With PBEsol on r²SCAN+rVV10 geometries, we obtain for a capacitor at V = 0 (film: wurtzite Al₀.₆₇Sc₀.₃₃N (0001), both electrodes: TiN (111) with Ti termination) (8 cation planes thick, ordered alloy with zigzag chains of the rarer cation, rock-salt TiN strained to fit the film, abrupt single-domain model, with 1/3 N removed and 1/3 O added for each outermost cation at its top interface, polarized away from the top interface) (remark: not checked against measurements; the electrode is strained by up to 5.6%; includes any change in the interface's reconstruction) a ΔE relative to the stoichiometric interface, N₂ and O₂ references at 0 K, uncorrected of -1.93 eV per N replaced. With PBEsol on r²SCAN+rVV10 geometries, we obtain for a w-Al₀.₆₇Sc₀.₃₃N(0001) capacitor (Pt(111) electrodes, shorted, V = 0) (8 cation planes thick, ordered alloy with zigzag chains of the rarer cation, fcc Pt strained to fit the film, abrupt single-domain model, with 1 N removed and 1 O added for each outermost cation at its top interface, polarized away from the top interface) (remark: not checked against measurements; includes any change in the interface's reconstruction) a ΔE relative to the stoichiometric interface, N₂ and O₂ references at 0 K, uncorrected of -2.99 eV per N replaced.